{"formula": "3C-SiC", "sg": "F-43m", "case": "+2% uniaxial strain along [001], other dimensions held", "xc": "GFN1-xTB (tight binding)", "E(ε) − E(0) [meV per atom]": 4.574, "uniaxial stress (+ tensile, − compressive) [GPa]": 6.443}